Simulation summary

crystal; case; theory; remark; result
a free-standing (100) film of 6 cation layers cut from polar orthorhombic (Pca21) HfO2; polar axis c, with 1 × (O added as a peroxide) on each face per 25 Å² cell; r2SCAN+rVV10; not checked against measurements; "mean cation Bader charge in cation layer 1 (counted from the surface, mean of both faces) 2.61 e; mean cation Bader charge in cation layer 2 (counted from the surface, mean of both faces) 2.66 e; mean cation Bader charge in cation layer 3 (counted from the surface, mean of both faces) 2.66 e"
freestanding ZrO₂ membrane with (001) faces and 12 cation layers, derived from the polar oIII polymorph (Pca2_1); polarization along c, 1 F⁻ adsorbed on the positive surface and 1 O replaced by F on the negative surface per 27 Å² cell; r2SCAN+rVV10; not checked against measurements; "mean cation Bader charge in cation layer 1 (counted from the polarization's positive face) 2.65 e; mean cation Bader charge in cation layer 2 (counted from the polarization's positive face) 2.68 e; mean cation Bader charge in cation layer 3 (counted from the polarization's positive face) 2.68 e; mean cation Bader charge in cation layer 4 (counted from the polarization's positive face) 2.68 e; mean cation Bader charge in cation layer 5 (counted from the polarization's positive face) 2.68 e; mean cation Bader charge in cation layer 6 (counted from the polarization's positive face) 2.68 e"
slab model of the tetragonal Hf₀.₅Zr₀.₅O₂ (001) surface (P42/nmc, free-standing, 6 cation layers); top and bottom each with 2 replacement(s) of one O by 2 F per 26 Å² cell, alternating atomic layers of Hf and Zr, (hkl) in the 3.6 × 3.6 × 5.2 Å setting; r2SCAN+rVV10; "not checked against measurements; the film left that phase as it relaxed, and what it became depends on the search"; "mean cation Bader charge in cation layer 1 (counted from the surface, mean of both faces) 2.79 e; mean cation Bader charge in cation layer 2 (counted from the surface, mean of both faces) 2.68 e; mean cation Bader charge in cation layer 3 (counted from the surface, mean of both faces) 2.68 e"